Calculated properties

Cd3Zn2Se4Te (space group Cm), (010) surface, 8.6 Å film
functional: DFT-PBE
mean nearest-neighbour distance: 2.544 Å
separation of the film's two opposite outermost atomic planes: 7.116 Å
shortest interatomic contact: 2.422 Å

ordered W0.5Mo0.5S1.5Te0.5 (space group P3m1, no. 156), point defect Cl_{S} (site 1 of 3), 1/12 substitution
functional: PBE+D3(BJ)
lattice parameter along the a axis: 3.231 Å
unit-cell edge length c: 12.52 Å
average of the 3 shortest interatomic distances from the doping site: 2.534 Å
ΔV/V (per-atom volumes): 0.398 %